Calculated properties

With r²SCAN, we obtain for a Ga atom (bonded to 4 O; 3.96 Å from the defect) at interstitial H (charge -1; as a hydroxyl; nearest metals Zn at 2.5 Å, Ga at 2.7 Å, Zn at 2.7 Å, In at 2.8 Å and Zn at 2.8 Å) in am-InGaZnO₄ (remark: not checked against measurements; a learned potential made the glass; metals trap two of the electrons, and in HSE06 such forms are almost never as stable as charge +1; includes a lasting rearrangement of the glass; without the cell's charged background, about 0.2 eV higher per unit of positive charge; with the core hole its sign may differ) a ΔEB(Ga 1s, initial state) with respect to the pristine-film Ga average of 0.01 eV and a Ga 1s BE shift (initial state only, same atom, defective minus pristine) of 0.27 eV.